DFT results

Formula, Space group, Theory, Result
Zn2P2S6, C2/m, r²SCAN+rVV10, effective mass of electrons at an angle of 3° to the crystallographic a axis 0.26 m0; me* along b 0.27 m0; me* at 3° from the ab-plane normal 0.86 m0
T2-phase NaNbO3, -, r²SCAN, conduction-band effective mass parallel to the ab plane 0.65 m0; effective electron mass in the c direction 0.30 m0
SrPbTe2, P4/mmm, r²SCAN+rVV10, conduction-band effective mass parallel to the ab plane 0.13 m0; effective electron mass in the c direction 0.67 m0
K2IrCuH6, P-3m1, r²SCAN, conduction-band effective mass parallel to the ab plane 0.99 m0; effective electron mass in the c direction 0.50 m0